Calculated properties

reaction Ru(EtCp)2* → Ru(cyclo[C(CHCH3)CHCHCHCH])(EtCp)* + H* on Ru(0001) precovered with 7.5 O per nm², supercell area of 1.59 nm² by RPBE//rev-vdW-DF2 (remark: the barrier may be too high, as the path starts above the reactants' lowest state; the reactant is unbound in this method, so this means little) → intrinsic activation energy of the surface step, from the adsorbed reactant 1.00 eV
amorphous SiO2 with 4.1 OH per nm², reaction O-H* + Si(nPr)Cl3 → O-Si(nPr)Cl2* + HCl (Si(nPr)Cl3 = trichloro(propyl)silane), 1.45 nm² cell, gas at 10 Pa by transition-state theory on HSE06-D3(BJ)//r2SCAN+rVV10 (remark: r2SCAN+rVV10 missed its lab check on sticking probabilities; one patch of a glass that a learned potential made; the slab has a lower form) → log10 of the net rate per site in s⁻¹ at 150 °C, ignoring competing reactions -7.9, log10 of the net rate per site in s⁻¹ at 250 °C, ignoring competing reactions -6.8, log10 of the net rate per site in s⁻¹ at 350 °C, ignoring competing reactions -6.1, log10 of the net rate per site in s⁻¹ at 450 °C, ignoring competing reactions -5.5
free sheet of graphene, etch step O3(g) → O (on 2 C) + O2 (near the surface, with no covalent bond to it) (O3 breaking its O-O bond), 1.30 nm² supercell by RPBE//r2SCAN+rVV10 (remark: not checked against measurements; its electronic state is in doubt) → activation energy E_a, referenced to the adsorbed state 1.08 eV, ΔE_TS (relative to the separated reactants) 1.00 eV, reverse activation energy 1.13 eV
excess hydrogen atom in a-Mo2C, one cell, deepest site, neighbors: Mo (1.88 Å), Mo (2.01 Å), Mo (2.11 Å), Mo (2.12 Å), ZPE excluded by DFT-r2SCAN (remark: not checked against measurements; a learned potential made the glass) → solution energy E_sol at the lowest-energy site (per atom, referenced to H2 gas) -0.14 eV